Cd2Ge2As3P (space group C2), (20-1) surface | r2SCAN | surface energy 0.7 J/m2
Cu10In7(001) (space group C2/m, monoclinic) | r2SCAN | surface energy 1.0 J/m2
Pb2TeSe(10-14) (space group R-3m, rhombohedral) | r2SCAN | surface energy 0.2 J/m2
WMoB(100) (space group Fmmm, orthorhombic) | r2SCAN | surface energy 3.1 J/m2
K5ThF9(011) (space group Cmc21, orthorhombic) | r2SCAN+rVV10 | surface energy 0.5 J/m2
Ba2Ag2Sn (space group C2/c), (021) surface | r2SCAN+rVV10 | surface energy 0.7 J/m2
Nb3Pd (space group Cmmm), (113) surface | PBEsol | surface energy 2.4 J/m2
Cd2Zn2Te3Se (space group C2), (11-1) surface | r2SCAN | surface energy 0.3 J/m2
TlV3O9(111) (space group C2/c, monoclinic) | r2SCAN (remark: may be polar) | surface energy 0.5 J/m2
HfMoAl(001) (space group Amm2, orthorhombic) | r2SCAN | surface energy 2.3 J/m2
CuAl2-type Ta2Ni(312) (space group I4/mcm, tetragonal), spin-restricted | r2SCAN | surface energy 2.9 J/m2
Nb2Fe3Al(10-13) (space group P63/mmc, hexagonal) | r2SCAN | surface energy 2.6 J/m2
NbOsB(210) (space group Pbam, orthorhombic) | r2SCAN | surface energy 3.4 J/m2
Fe4Ni5(100) (space group I4/mmm, tetragonal) | r2SCAN | surface energy 2.5 J/m2
InSn2I5(310) (space group I4/mcm, tetragonal) | r2SCAN+rVV10 | surface energy 0.2 J/m2
MgCdGe2P4(001) (space group I-4, tetragonal) | r2SCAN+rVV10 | surface energy 1.0 J/m2
W3Ge4(112) (space group I4/mmm, tetragonal) | r2SCAN | surface energy 1.8 J/m2
KSbP2S6(10-2) (space group P21, monoclinic) | r2SCAN | surface energy 0.1 J/m2
Zr8Al (space group I4/mmm), (100) surface | r2SCAN | surface energy 1.8 J/m2
BiSbSe3(100) (space group Pnma, orthorhombic) | r2SCAN+rVV10 | surface energy 0.2 J/m2
rock-salt indium(III) arsenide(311) | r2SCAN | surface energy 0.5 J/m2; vs lab value: InAs (F-43m): surface energy 0.43 J/m² (single crystal, (110) face, indentation)
GaSn2Bi (space group R3m), (10-14) surface | r2SCAN | surface energy 0.6 J/m2
antiperovskite Er3InN(210) | r2SCAN | surface energy 1.6 J/m2
GeSb3Te6(11-23) (space group R3, rhombohedral) | r2SCAN+rVV10 | surface energy 0.3 J/m2